Calculated properties

Within r²SCAN, Cd5S2SeTe2 in R3m (-0.75% uniaxial strain along [0001]) is found to have a lowest zone-centre optic mode frequency (negative when imaginary) of 20.85 cm^-1. InGaSe2 in P63mc was studied in PET-OMAD-S+D3(BJ) (machine-learned potential), where its lowest zone-centre optic mode frequency (negative when imaginary) equals 19.00 cm^-1. Within PET-OMat-S (machine-learned potential), NiPtRu2 in P-6m2, #187 is found to have a lowest zone-centre optic mode frequency (negative when imaginary) of 95.80 cm^-1. Within rVV10, hexagonal GeSb4Te7 ((0001) biaxial strain, ε∥ = -2.4%, ε⊥ = 0) is found to have a lowest zone-centre optic mode frequency (negative when imaginary) of 20.30 cm^-1.